First-principles data

2H delafossite GaCuO2 / r2SCAN+D3(BJ) (remark: doubtful: it includes the strain energy of another functional's geometry) / energy relative to the R-3m phase -0.05 meV atom⁻¹
Lu2N (space group R-3m) / HSEsol / density of states within about 0.2 eV of the Fermi energy 0.513 states/eV per atom / average Fermi velocity 4.385 10⁵ m/s / VRH shear modulus G 51.38 GPa / aggregate Young's modulus Y (VRH) 132.1 GPa / C11 225.4 GPa / C12 68.01 GPa
Bi2AuRuO6 (space group R3) / AM05 / formation energy per atom -0.82 eV per atom
AgY3Mg2 (space group P4/mmm) / HSE06 (remark: without LO-TO splitting) / highest-frequency Γ mode without LO–TO splitting 226 cm⁻¹